Simulation summary

Q: What does r²SCAN give for HfRuCoGa [F-43m]?
A: The theoretical band gap is 0.0 eV.

Q: What does DD-RSH-CAM give for Ca3MgO4 [Cmmm] (-1.6% uniaxial strain along [001])?
A: The theoretical band gap is 7.4 eV.

Task: estimate the HSEsol result for WPd2 [#139].
Answer: theoretical band gap 0.0 eV

Task: estimate the HSE result for Fe2CoGe [P4/mmm] (-1% biaxial strain in the (100) plane).
Answer: theoretical band gap 0.0 eV

Q: What does AM05 give for K2PtCl6-type Rb2HfCl6?
A: The theoretical band gap is 4.2 eV.

Q: What does r²SCAN give for SrAg5 [#216]?
A: The theoretical band gap is 0.0 eV.

Q: What does HSE give for Al2B2P3Sb [#160]?
A: The theoretical band gap is 1.2 eV.

Task: estimate the HSEsol result for Zr3NbGa2C2 [#156].
Answer: theoretical band gap 0.0 eV

Q: What does AM05 give for RuRhPtAl3 [#38] (-1.5% (001) biaxial strain)?
A: The theoretical band gap is 0.0 eV.

Task: estimate the LDA (VWN) result for Ti4RuPtSi4 [C2/m].
Answer: theoretical band gap 0.0 eV

Measurements on Si0.5Ge0.5 (alloy, amorphous) find an optical gap of 1.43 eV (film, hydrogenated a-Si,Ge:H, about 50 at.% Ge, magnetron sputtered, Tauc plot).
Task: estimate the GLLB-SC result for ordered Si0.5Ge0.5 [#166] (-1.5% (0001) biaxial strain).
Answer: theoretical band gap 0.6 eV

Q: What does HSE give for In2Pb [#12]?
A: The theoretical band gap is 0.0 eV.

Q: What does HSE give for Ba2HfS4 [I4/mmm]?
A: The theoretical band gap is 1.6 eV.

Task: estimate the BLYP result for TlBiTe2 [#160].
Answer: theoretical band gap 0.8 eV

In the lab, unstrained TaB2 (P6/mmm) shows a band gap of 0 eV (metallic, no gap).
Task: estimate the BEEF-vdW result for hexagonal TaB2 (-1.2% (10-10) biaxial strain).
Answer: theoretical band gap 0.0 eV

Q: What does rMS-RPBEl give for CaLaZn [#107]?
A: The theoretical band gap is 0.0 eV.

Task: estimate the HSE result for KCd2InTe4 [#121].
Answer: theoretical band gap 1.4 eV

Task: estimate the GW (G0W0@HSE06) result for AuAlS2 [#15] (+1.5% (001) biaxial strain).
Answer: theoretical band gap 1.6 eV

Task: estimate the HSE result for LaZn2Al2 [#123] (at the lattice parameters of SrZn2Al2).
Answer: theoretical band gap 0.0 eV

As measured, unstrained WS2 (2H, P63/mmc) has a band gap of 1.4 eV (bulk, indirect).
Q: What does rev-vdW-DF2 give for 2H-WS2 [P63/mmc] (+1% biaxial strain in the (0001) plane)?
A: The theoretical band gap is 0.9 eV.

In the lab, SnS2 (P-3m1) shows a band gap of 2.3 eV (hexagonal).
Task: estimate the HSE06+D3(BJ) result for 2H-SnS2.
Answer: theoretical band gap 2.2 eV

Q: What does HSE give for Pb2Ga2O5 [#46]?
A: The theoretical band gap is 2.1 eV.

Q: What does HSE give for SrPdAuSi2 [#119] (+2.4% [110] uniaxial strain, lateral dimensions fixed)?
A: The theoretical band gap is 0.0 eV.

Q: What does optB88-vdW give for AgZrSe2 [P-3m1]?
A: The theoretical band gap is 0.0 eV.